Simulation summary

Co3NiSi8 (I4/mmm), neutral nickel antisite on the cobalt site (Ni_Co) (site 1 of 2), simulation box of 24 atoms
functional: rev-vdW-DF2
near-Fermi-level density of states (DOS, window half-width ≈ 0.4 eV): 0.236 states/eV per atom